DFT results

Within r2SCAN ΔSCF, a Ta atom (bonded to 6 N at 2.05 to 2.29 Å and 2 Ta at 2.74 to 2.79 Å; 4.2 Å into the electrode from the electrode's outer plane) in a stack of amorphous Al2O3 between TaN(001) electrodes (remark: atoms' shifts narrowly missed their lab check; one small model of the interface; the stack has a lower, rebuilt form) is found to have a ΔEB(Ta 4f) relative to TaF5 vapor (solid referred to the Fermi level, vapor to the vacuum level) of -12.24 eV and a Ta 4f core-level shift (CLS) with respect to the mean line inside the electrode of -0.47 eV.